Computed values

formula & symmetry & system & method & result \\
\hline
In2GaN3 & Cm & - & PET-OMat-S (machine-learned potential) & K0 132 GPa \\
NbWTe2S2 & - & sheet & GGA-PBEsol & average nearest-neighbor distance ⟨dNN⟩ 2.514 Å; vertical distance between the top and bottom atoms 3.972 Å; cell parameter a 3.311 Å; b lattice parameter 5.821 Å; mean nearest-neighbour (NN) distance of sulfur for a coordination number of 3 2.410 Å; mean nearest-neighbour (NN) distance of tellurium for a coordination number of 3 2.769 Å \\
BaCaAl4 & Pmmm & neutral Al on the Ca site, 24 atoms/cell & r²SCAN & average DOS within approximately ±0.4 eV of the Fermi level 0.441 states/eV per atom \\
La2CdSnO6 & P2_1/c & - & GGA-PBEsol & formation energy per atom -2.5 eV/atom \\